At the DFT-r2SCAN level, the neutral Sr vacancy in Na2SrSnI6 [No. 146] (calculated in a cell of 40 atoms) shows an average displacement of first-nearest-neighbor atoms away from the defect site of -0.053 Å and a max. displacement of host atoms of 0.458 Å.
According to vdW-DF-cx, substitutional Ag on the Pt site in Pt2B [No. 194] (1 in every 16 substituted) (remark: doubtful: it includes the strain energy of another functional's geometry) has a substitutional energy of 0.61 eV.
According to TM, a (0001) film of Co2Si3 (about 9 Å thick, with Ge for the outermost Si) has a density of states within about 0.2 eV of the Fermi energy of 0.710 states/eV per atom.
At the DFT-HSE06 level, the (110) surface plane of CaPtAl4 [No. 63] (d_slab = 12.1 Å) (remark: doubtful: the cells may differ in a second way, such as a distortion that only some of them made, so their differences needn't come from the stated change) shows a work function φ of 3.62 eV.
At the r2SCAN+D4 level, the neutral Ga vacancy in BiGaO3 [No. 14] (calculated in a cell of 40 atoms) shows a cell spin magnetic moment of 1 μB and a largest atomic spin magnetic moment of 0.199 μB.
At the DFT (LDA) level, CsRbCa2Bi2 [P4mm] shows a bulk modulus B of 20 GPa.
At the PBEsol+U level, the (101) surface plane of U2O2Te [No. 139] (d_slab = 3.7 Å) shows an E_vac − E_CBM of 1.87 eV.
According to DFT-HSE06, the (110) surface plane of Co2PtNi2 [No. 139] (d_slab = 3.6 Å) (remark: doubtful: the cells may be in different spin or electronic states, so their differences needn't come from the stated change) has a work function φ of 4.72 eV.
According to DFT-r2SCAN, the neutral Sc vacancy (site 5 of 6) in YSc6GaN8 [No. 25] (calculated in a cell of 32 atoms) (remark: doubtful: the moment doesn't fit the electron count, so bands are partly filled on this k-mesh) has a cell spin magnetic moment of 2.253 μB and a largest atomic spin magnetic moment of 0.433 μB.
According to DFT-PBEsol, the (11-20) surface plane of HgBi2 [No. 164] (d_slab = 9.0 Å) (remark: doubtful) has a density of states within about 0.2 eV of the Fermi energy of 0.130 states/eV per atom.
At the PET-MAD-S 1.6+D3(BJ) (machine-learned potential) level, the (100) surface plane of Cs2Sb [No. 62] (d_slab = 16.0 Å) shows a surface energy γ of 0.23 J/m^2.
According to DFT-HSE06, Au4Ag4Sn [No. 139] has a density of states within about 0.4 eV of the Fermi energy of 0.236 states/eV per atom.